{"compound": "trigonal Pt2SbSe3", "space_group": "P-3, No. 147", "system": "Mn-on-Sb substitution (MnSb), on 1 of 6 sublattice sites", "method": "r²SCAN+rVV10", "electronic DOS in a window of about ±0.4 eV centered on the Fermi energy [states/eV per atom]": 0.354, "spin polarization near the Fermi level [%]": -1.63, "net spin magnetic moment per cell [μ_B]": 4.551, "largest single-site spin moment (m_max) [μ_B]": 4.547}
{"compound": "CaNi4Si6", "space_group": "I-42m", "system": "(001) surface, 4.2 Å film", "method": "r²SCAN+rVV10", "surface energy per unit area [J m⁻²]": 1.76}
{"compound": "Cu6SnO8", "space_group": "Fm-3m", "system": "neutral Sn-on-Cu antisite, 30-atom cell, from the pure elements", "method": "r²SCAN+SOC", "remark": "doubtful: it includes the strain energy of another functional's geometry", "formation energy E_f [eV]": -0.45}
{"compound": "orthorhombic Al2BAs3 (010) surface", "space_group": "Imm2, No. 44", "system": "17.1 Å thick layer", "method": "WC", "electron affinity χ [eV]": 4.12}